In$_{3}$Ni$_{2}$ (P$\bar{3}$m1), lead on the indium site (11-fold site), 1 of 18 replaced by DFT-PBEsol → density of states within about 0.4 eV of the Fermi level 0.339 states/eV per atom
GeSi$_{3}$Ti$_{2}$ (C222), neutral germanium-on-silicon antisite defect (next to 3 Ge, 6 Si and 5 Ti), 24-atom host supercell by DFT-PBEsol → density of states within about 0.4 eV of the Fermi level 0.353 states/eV per atom
SmY (P$\bar{6}$m2) by DFT-PBEsol (remark: doubtful) → density of states within about 0.4 eV of the Fermi level 3.776 states/eV per atom
LaRhAs (I41md), Si substituting for As, 10% Si by vdW-DF → density of states within about 0.4 eV of the Fermi level 0.586 states/eV per atom
C$_{5}$MoSi$_{4}$ (R3m), nitrogen on the carbon site (site 1 of 5), 20% N doping by DFT-PBE (remark: doubtful: the average over energy may be far from the value at the Fermi level itself, and can even change the other way) → density of states within about 0.4 eV of the Fermi level 0.190 states/eV per atom
cubic niobium carbide, oxygen on the carbon site, 1 of 16 replaced by DFT-PBEsol → density of states within about 0.4 eV of the Fermi level 0.339 states/eV per atom
CGe$_{7}$ (P3m1), neutral vacant germanium site (site 5 of 7), 32-atom host supercell by GFN1-xTB (tight binding) → density of states within about 0.4 eV of the Fermi level 0.247 states/eV per atom
AsCdTe$_{3}$ (C2/m) by DFT (LDA) → density of states within about 0.4 eV of the Fermi level 0.316 states/eV per atom